Computed values

## PdGa (100) [P213] on top of TaN (11-20) [P-6m2]
r2SCAN+rVV10 results
work of separation W_sep: 3.09 J/m^2
smallest cross-interface atomic separation: 2.11 Å
Φ(PdGa) − Φ(TaN): -0.14 eV

## HgF2 (110) [Fm-3m] on top of Al2O3 (100) [C2/m]
r2SCAN+rVV10 results
work of separation W_sep: 1.09 J/m^2
smallest cross-interface atomic separation: 1.83 Å
dipole-induced potential shift at the interface: -0.57 eV